According to DFT (r2SCAN), an O atom (bonded to 2 In and 2 Zn; 2.47 Å from the defect) at interstitial H (charge -1; as H on metal; nearest metals Zn at 1.6 Å, In at 1.9 Å, Zn at 2.1 Å, Zn at 2.6 Å and Zn at 3.2 Å) in amorphous In-Zn mixed oxide with a molar In-to-Zn ratio of 1:2 (remark: not checked against measurements; a learned potential made the glass; usually not the lowest form at this charge; without the cell's charged background, about 0.2 eV higher per unit of positive charge; with the core hole its sign may differ) has an initial-state ΔBE(O 1s) vs. the O mean in the defect-free film of -0.03 eV and an initial-state chemical shift of the O 1s XPS binding energy from the same atom's defect-free value of -0.12 eV.

At the DFT (r2SCAN) level, H diffusion along the coincidence interface of Mo(110) with Si-terminated 3C-SiC(111) (periodic interface cell with 6:5 surface cells, 19.5° between the lattices, SiC strain 2.3% × 0.2%) (remark: this method missed its lab check; an idealized interface) shows a total activation energy for diffusion along [-111] of 0.49 eV, a total activation energy for diffusion along [1-12] of 0.49 eV, an activation energy in the easiest direction minus the bulk value of 0.32 eV and an activation energy in the easiest direction minus the bulk value, plus the segregation energy of -0.43 eV.

At the hybrid DFT (HSE06) level, Ga on As's site next to Zn on Ga's site in zinc-blende GaAs (F-43m) (charge 0, spin 1/2, about Cs symmetry, nucleus: Ga with 4 As at 2.45 to 2.46 Å, 6.16 Å from the atom with the most spin, mean of 2 alike) (remark: probably depends on the cell's size; the isotropic part lacks core polarization) shows a Fermi contact term for ⁶⁹Ga of 11.2 MHz and a ⁶⁹Ga anisotropic hyperfine parameter b (A∥ = a + 2b) of 6.03 MHz.

At the rev-vdW-DF2 level, an ordered monolayer of the sulfonic acid C10H5F17O3S (R-SO3H → RSO3* + H*, R = 1H,1H,2H,2H-perfluorodecyl, H* on a surface anion) on bare rutile SnO$_{2}$(110) (2.33 molecules per square nanometre, with 1 in the computational cell) (remark: this kind of calculation missed its lab check; sensitive to the slab's thickness; such tilts were far too large) shows an angle between the chain axis and the surface normal of 56 °.

According to PBEsol ΔSCF on r2SCAN+rVV10 geometries, a surface Ga atom (bonded to 3 N, and to N of the adsorbate; 0.1 Å below the adsorbate-free surface's top heavy atom) beside intact adsorbed HNMe2 on clean GaN(10-10) (coverage 1.01 × 10¹⁴ cm⁻²) (remark: its lab check passed, but had no case like this; its calibration, in a metal, may not carry over) has a Ga 2p3/2 binding energy (referenced to the vacuum level of the adsorbate-free surface, calibrated to one measured line) of 1121.70 eV.

At the r2SCAN+rVV10 level, a surface Cu atom (bonded to H and 9 Cu; level with the adsorbate-free surface's top heavy atom; one of 2 alike) beside the adsorbed product of the step NH2* → NH* + H* (earlier: NH2 is adsorbed alone) on clean Cu(111) (coverage 1.14 × 10¹⁴ cm⁻²) (remark: the product may have lower forms) shows a r(Cu-H) of 1.72 angstrom, a shortest Cu–Cu bond length of 2.47 angstrom and a d$_{max}$(Cu–Cu) of 2.55 angstrom.

At the ωB97X-D3(BJ) level, the TS of the protolysis Sn(CH$_{3}$)$_{4}$(g) + N$_{2}$H$_{4}$(g) → Sn(NH$_{2}$NH)(CH$_{3}$)$_{3}$(g) + CH$_{4}$(g) (along the singlet reaction coordinate) shows an absolute frequency of the imaginary mode of 1012 1/cm and a q$_{Hirshfeld}$ (first reactant fragment) of -0.10 e.

At the binary-encounter-Bethe (BEB) theory on G0W0 levels//ωB97X-D3(BJ) level, gaseous NBr2 (name: nitrogen dibromide) (remark: not checked against measurements) shows a rate coefficient for ionization by electron impact (Maxwell–Boltzmann distribution, k_BT_e = 2 eV) of 2.8e-16 m³/s, a rate coefficient for ionization by electron impact (Maxwell–Boltzmann distribution, k_BT_e = 3 eV) of 2.4e-15 m³/s, a rate coefficient for ionization by electron impact (Maxwell–Boltzmann distribution, k_BT_e = 5 eV) of 1.5e-14 m³/s and a rate coefficient for ionization by electron impact (Maxwell–Boltzmann distribution, k_BT_e = 10 eV) of 7.7e-14 m³/s.

At the one-shot HSE06 on r2SCAN+rVV10 orbitals and geometries level, an isolated slab with 8 metal-atom layers built from bulk ferroelectric Pca21 Hf$_{0.5}$Zr$_{0.5}$O$_{2}$ in the (101) orientation (polar c axis, alternating Hf and Zr planes, 1×2 supercell, 1 F⁻ adsorbed on the positive surface and 1 O replaced by F on the negative surface per 74 Å² cell) (remark: not checked against measurements; includes the effect of the field from its faces' net charge; the bare film is only metastable) shows a surface charge-pair formation energy E$_{f}$ with respect to the clean film (per pair, HF in, H$_{2}$O out, favorable if negative) of -4.563 eV.

At the RPBE on r2SCAN geometries level, the recoil ejection of NH3 from the surface of NH$_{2}$- and NH-bearing amorphous Si$_{3}$N$_{4}$ in reconstructed form, with HCl added at 3.4 per nm² (outward momentum normal to the surface imparted to the entire NH$_{3}$ moiety, attached via 1 N–Si bond with its N lying 2.00 Å beneath the topmost atom, 1.16 nm² simulation cell, 0 K) (remark: not checked against measurements; a learned potential made the glass) shows a ΔE for removal of neutral NH$_{3}$ to infinity (all atoms frozen) of 2.72 eV.

According to hybrid DFT (HSE06), the tetragonal polymorph of ZrO$_{2}$ (P42/nmc) with 6.25% of its cation sites taken by Mg and 6.25% by W (fully relaxed, single Zr$_{28}$Mg$_{2}$W$_{2}$O$_{64}$ SQS) (remark: not checked against measurements; the tetragonal cell is distorted, and is tetragonal only on average) has a computed VBM–CBM gap (counting any defect levels) of 4.5 eV.

At the one-shot HSE06 on r2SCAN+rVV10 orbitals and geometries level, an isolated slab with 6 metal-atom layers built from bulk ferroelectric Pca21 HfO$_{2}$ in the (100) orientation (polar axis ∥ c, surface O-to-Cl exchange (2 Cl per O) at a coverage of 1 exchanged O per 25 Å² on each face) (remark: not checked against measurements; the bare film is only metastable) shows a surface reaction energy for HCl on the bare film, per O swapped for 2 Cl with H$_{2}$O eliminated (negative if downhill) of -0.656 eV and an ionization potential change ΔI compared with the bare slab (bulk valence band top to vacuum level, both faces averaged) of 0.59 eV.